TASK run on interstitial H near the interface of SiO2 on relaxed Si0.25Ge0.75(001), depth 8.6 Å in Si₀.₂₅Ge₀.₇₅ from interface 1, 1 Ge + 1 Si neighbours for q = +1, 1 Si for q = -1 (remark: one site in one model; a metastable level in HSE06; the same calculation in HSE06 missed its lab check) finished: trap energy ET − EV for the +1/0 transition, with respect to the Si₀.₂₅Ge₀.₇₅ valence band = 0.46 eV, trap energy ET − EV for the 0/-1 transition, with respect to the Si₀.₂₅Ge₀.₇₅ valence band = 0.01 eV